Calculations on KNpSn<sub>2</sub>Cl<sub>8</sub> (space group No. 2) with r2SCAN+rVV10 yield an enthalpy of formation of -1.78 eV atom⁻¹. With r²SCAN, we obtain for V<sub>2</sub>FePt<sub>2</sub> (space group No. 12) a magnetic moment of 0.09 μB per atom.